Simulation summary

- CoPtO2 (#166), (11-20) top surface, current in that plane and perpendicular to [1-100], single crystal with fully diffuse surfaces: r²SCAN + a Boltzmann size-effect model (remark: not checked against measurements; its bulk resistivity comes from a calculation that missed its lab check) square-wire resistivity at 295 K (5 nm wide) 147000 μΩ cm, square-wire resistivity at 295 K (10 nm wide) 75300 μΩ cm, square-wire resistivity at 295 K (20 nm wide) 39600 μΩ cm
- Ca2Pt2Cd (#71), averaged over orientations, single crystal with fully diffuse surfaces: PBEsol + a Boltzmann size-effect model (remark: not checked against measurements; its bulk resistivity comes from a calculation that missed its lab check) square-wire resistivity at 295 K (5 nm wide) 42.0 μΩ cm, square-wire resistivity at 295 K (10 nm wide) 26.3 μΩ cm, square-wire resistivity at 295 K (20 nm wide) 18.3 μΩ cm, square-wire resistivity at 295 K (50 nm wide) 13.6 μΩ cm
- TaIr (#51), (011) top surface, current in that plane and perpendicular to [01-1], single crystal with fully diffuse surfaces: PBEsol + a Boltzmann size-effect model (remark: not checked against measurements; its bulk resistivity comes from a calculation that missed its lab check; the lattice has imaginary phonons at 295 K in one or more functionals) square-wire resistivity at 295 K (5 nm wide) 66.0 μΩ cm, square-wire resistivity at 295 K (10 nm wide) 55.6 μΩ cm, square-wire resistivity at 295 K (20 nm wide) 50.2 μΩ cm
- tetragonal MoB, (101) top surface, current in that plane and perpendicular to [010], single crystal with fully diffuse surfaces: r²SCAN + a Boltzmann size-effect model (remark: not checked against measurements; its bulk resistivity comes from a calculation that missed its lab check) square-wire resistivity at 295 K (5 nm wide) 45.7 μΩ cm, square-wire resistivity at 295 K (10 nm wide) 30.5 μΩ cm, square-wire resistivity at 295 K (20 nm wide) 23.0 μΩ cm